Simulation summary

r²SCAN on r²SCAN+rVV10 geometries predicts that intact adsorbed SiH2I2 on Ru(0001) slab with an ordered (2×2) overlayer of O adatoms in threefold hcp positions (¼ monolayer) (adsorbed at an areal density of 0.99/nm²) (remark: at best metastable, as a reacted form is lower) has a work function after adsorption of 5.81 eV.
transition-state theory on ωB97M-V//r²SCAN+rVV10 gives the reaction O-H* + Ru(dmpd)2 → O-Ru(dmpd)* + Hdmpd (Ru(dmpd)2 = bis(2,4-dimethylpentadienyl)ruthenium) at a full inhibitor layer of (dimethylamino)trimethylsilane (bound by SiMe3(NMe2) + H* → SiC3H9* + C2H7N; 2.8 per nm²), less one molecule per cell, on OH-terminated amorphous SiO₂ (4.1 OH nm⁻²) (10 Pa gas pressure, 1.45 nm² cell) (remark: not checked against measurements; one patch of a glass that a learned potential made; the slab has a lower form; with estimated vibrations) a base-10 logarithm of the per-site net rate in s⁻¹ at 150 °C, assuming no competing reactions of -8.3, a base-10 logarithm of the per-site net rate in s⁻¹ at 250 °C, assuming no competing reactions of -6.9 and a base-10 logarithm of the per-site net rate in s⁻¹ at 350 °C, assuming no competing reactions of -6.0.
harmonic transition-state theory on optB88-vdW//rev-vdW-DF2 predicts that the reaction CHOH* → HCO* + H* on Rh(211) (remark: the same calculation in rev-vdW-DF2 missed its lab check on barriers) has a log10 of the forward rate constant in s⁻¹ at 200 °C of 8.8, a log10 of the forward rate constant in s⁻¹ at 300 °C of 9.7, a log10 of the forward rate constant in s⁻¹ at 400 °C of 10.3 and a log10 kb (s⁻¹ per site, unit coverages) at 300 °C of 6.8.
LDA predicts that antipolar orthorhombic (Pbca) ZrO₂ doped with 3.12 cat.% Ca, charge-compensated by oxygen vacancies on 1.56% of the O sites (epitaxially strained to the (111) plane of the polar phase at +2% biaxial strain, in its own lowest-energy orientation, single Zr₃₁CaO₆₃ SQS) (remark: not checked against measurements) has a smallest of the three pseudocubic lattice parameters of 5.047 Å, an intermediate-length cell edge in the pseudocubic setting of 5.085 Å and a longest pseudocubic lattice constant of 5.260 Å.
r²SCAN+rVV10//rev-vdW-DF2 gives the TiCl₄/TiSi(210) adsorption system (Si-terminated surface, crystal axes chosen so that b < c < a) (remark: the same calculation in rev-vdW-DF2 missed its lab check) an Ead (negative = bound) of -2.46 eV and a formation energy with Ti(s), HCl(g) and H₂(g) as reference states of -7.50 eV.
r²SCAN+rVV10 predicts that MoO2Cl2 adsorbed on fluorinated β-Ga2O3(010), with 2.9 terminal F and 8.7 bridging F per nm² (coverage 0.73 per nm², intact) (remark: the surface is metastable, as it has a lower form) has an adsorbate net charge from Bader analysis of 0.10 e and an adsorbate-induced shift of the vacuum level of -0.43 eV.
RPBE ΔSCF on r²SCAN+rVV10 geometries gives an I atom (bonded to 3 Ir of the surface; one of 2 alike) of reacted SiH2I2 (split into SiH (on Ir), H (on Ir) and 2 × I (on Ir)) on adsorbate-free Ir (111) facet (adsorbed at an areal density of 0.98/nm²) (remark: its lab check passed, but had no case like this; other products may be lower) an EB(I 3d5/2) (EF = 0, calibrated to one experimental line) of 619.92 eV.
r²SCAN-D4/SMD//B3LYP-D4 predicts that the aqueous cleavage of the B-O bond of B(OH)2-OSi(OH)3 (a cluster model of borosilicate glass) by HF with H3PO4 (3 further explicit waters, etchant at 1 mol/L, its parts already together, an alternative to the lowest path found, associative path) (remark: this method missed its lab check) has a Δ‡G at 25 °C (greatest increase from the reactants or any preceding local minimum) of 57.2 kJ mol⁻¹.
LAK on r²SCAN geometries predicts that a Ga atom (bonded to 4 O; 3.84 Å from the defect) at an O vacancy holding one H (charge -1; as H on metal; the missing O was bonded to 2 In, 1 Ga and 1 Zn; nearest metals In at 1.5 Å, In at 1.8 Å, In at 2.6 Å, In at 2.8 Å and Ga at 3.4 Å) in amorphous In-Ga-Zn oxide (In:Ga:Zn = 2:3:1) (remark: such values missed their lab check; a learned potential made the glass; metals trap two of the electrons, and in HSE06 such forms are almost never as stable as charge +1) has a ⁷¹Ga quadrupole coupling constant (C_Q) of 19.4 MHz.
LAK on r²SCAN geometries predicts that an In atom (bonded to 6 O at 2.07 to 2.40 Å) in amorphous In₂O₃ (a-In₂O₃) (defect-free quenched configuration #2) (remark: such values missed their lab check, which had only other elements; a learned potential made the glass; the sign means little, as η is near 1) has a ¹¹⁵In NMR quadrupolar coupling parameter C_Q of 159 MHz.
ωB97X-D3(BJ) gives gaseous Ta(SH)3⁺ (doublet, cation of: tris(sulfanyl)tantalum) a net atomic charge of tantalum in the Hirshfeld scheme of 0.63 e, a charge per SH group (Hirshfeld) of 0.12 e, a spin population (Hirshfeld) of the tantalum atom of 1.01 and a Hirshfeld spin population on each sulfanyl ligand of 0.00.
ωB97M-V//ωB97X-D3(BJ) predicts that the gas-phase ion-pair dissociation e⁻ + GeF₃ → GeF₂⁺ + F⁻ + e⁻ (remark: not checked against measurements) has a thermodynamic threshold energy at 0 K of 10.97 eV.
B2GP-PLYP-D3(BJ)//ωB97X-D3(BJ) predicts that the gas-phase dissociative ionization e⁻ + Si(OtBu)3 → Si(OtBu)2 + OtBu⁺ (rearranged) + 2 e⁻ (remark: not checked against measurements) has a thermodynamic threshold energy at 0 K of 8.87 eV.
CCSD(T)//ωB97X-D3(BJ) predicts that the electron-induced dipolar dissociation of gaseous LaCl₂(SH) into LaCl₂⁺ and SH⁻ (remark: not checked against measurements) has a thermodynamic threshold energy at 0 K of 7.65 eV.
PBEsol on HSE06 geometries gives Cu on Hf's site in monoclinic HfO2 (space group P21/c) (charge 0, spin 1/2, about C1 symmetry, nucleus: O with 1 Cu at 1.86 Å and 2 Hf at 2.13 to 2.17 Å, 2.77 Å from the atom with the most spin) (remark: a lower, rearranged state exists) an a_iso(¹⁷O) of -5.50 MHz, an anisotropic ¹⁷O hyperfine coupling constant b (A∥ = a + 2b) of -5.84 MHz, a ¹⁷O nuclear quadrupole coupling e²Qq/h of -6.83 MHz and a spin density integrated over the atom's Voronoi cell of 0.037 electrons.
r2SCAN predicts that a Zn atom (bonded to 4 O; 3.44 Å from the defect) at an O vacancy (charge +2; the missing O was bonded to 1 In, 1 Ga and 1 Zn; nearest metals Zn at 2.1 Å, Ga at 2.7 Å, In at 2.9 Å, Zn at 3.4 Å and Ga at 3.5 Å) in In-Ga-Zn oxide (amorphous, 1:2:1 metal atomic ratio) (remark: not checked against measurements; a learned potential made the glass; includes a lasting rearrangement of the glass; without the cell's charged background, about 0.2 eV higher per unit of positive charge; with the core hole its sign may differ) has an initial-state Zn 1s core-level binding energy shift relative to the Zn average in the defect-free film of 0.09 eV and an initial-state Zn 1s core-level shift (CLS) from the same atom's binding energy in the pristine structure of 0.09 eV.